Simulation summary

At the PBEsol on r²SCAN geometries level, vacancy-mediated gallium diffusion in ZrSi<sub>2</sub> (zirconium silicide) [Cmcm] (on Si's site, paired with a vacancy of Si, axes c < a < b) (remark: not checked against measurements) shows a vacancy–solute binding energy, positive for attraction of -0.09 eV. According to optB86b-vdW on r²SCAN geometries, vacancy-mediated potassium diffusion in NbB<sub>2</sub> (niobium boride) [P6/mmm] (on Nb's site, paired with a vacancy of Nb) (remark: not checked against measurements; activation energies built on it missed their lab check) has a migration energy in the (001) plane of 6.12 eV, an upper bound on the barrier to 3D long-range migration, E<sub>m</sub> of 8.74 eV and a maximum saddle-point energy of the dopant-moving jumps, with the lowest dopant–vacancy pair as zero of 3.17 eV.